Simulation summary

Compound; Symmetry; System; Functional; Remark; Result
BiScO3; #161; -; PW91; -; average electron effective mass 0.72 m_0
HfZrO4; Pc; -0.8% uniaxial strain along [001]; DFT (PBEsol); -; "first-shell O bond distance (max.) 2.243 angstrom; average strain perpendicular to the loading direction 0.216 %"
CoAgCu2; P2/m; -; DFT (PBE); -; mean Co-site bond distance (CN = 12) 2.658 angstrom
SnTi2Sr3O9; #123; under uniaxial strain of -0.8% in the [001] direction; DFT (PBEsol); -; "energy difference ΔE with respect to the unstrained lattice 0.810 meV atom⁻¹; uniaxial stress σ (positive in tension) -2.422 GPa"
Al3In2BN6; #8; fixed Ga2Al3BN6 cell; DFT (r2SCAN); -; average electron effective mass 0.34 m_0
Zr2SrCaO6; #65; -; MACE-MPA-0+D3(BJ) (machine-learned potential); -; volume per atom 14 A^3/atom
RhCuAl2; P4/mmm; -; DFT (r2SCAN); -; volume per atom 13 A^3/atom
WP; Fm-3m; -; DFT (r2SCAN); -; "DOS within ~0.2 eV of E_F 0.968 states/eV per atom; mean Fermi velocity ⟨v_F⟩ 5.834 10⁵ m/s; E − E(WC-type) 858.8 meV atom⁻¹"
Ga2B2N3As; #25; external pressure of 2 GPa; rVV10; -; "unit-cell parameter a 3.091 angstrom; lattice constant b 6.649 angstrom; length of lattice vector c 5.415 angstrom; mass density 4.148 g/cm³; nearest-neighbor distance averaged over all atoms 1.723 angstrom; shortest B–neighbor distance in the first coordination shell 1.481 angstrom"
ZnGaAlSe4; I-4; -; DFT (r2SCAN); -; average electron effective mass 0.19 m_0
WMoO6; -; sheet, -1% biaxial strain in its plane; PET-MAD-S 1.6 (machine-learned potential); -; "energy difference ΔE with respect to the unstrained lattice 3.086 meV atom⁻¹; average in-plane stress σ_2D (+ tensile, − compressive) -2.866 N/m"
monoclinic MnLi2O3; -; -3% equibiaxial strain in (001); DFT-LDA; -; total magnetic moment per atom 0.0 μ_B/atom
Cd2Mg2Te3Se; #5; -1.5% equibiaxial strain in (001); DFT (PBEsol); -; "harmonic mean of the directional hole effective masses 0.281 m_0; energy difference ΔE with respect to the unstrained lattice 2.388 meV atom⁻¹; average in-plane stress (σ_xx + σ_yy)/2 (tensile > 0) -0.754 GPa"
GaSb; #166; external pressure of 2 GPa; PBE+D3; doubtful: it includes the strain energy of another functional's geometry; enthalpy difference with respect to wurtzite 51.36 meV atom⁻¹
NbSiC2; #156; -; DFT (PBE); -; ΔH_f 0.0 eV per atom
ZnTiPt2; Fm-3m; -; r2SCAN+SOC; -; volume per atom 15 A^3/atom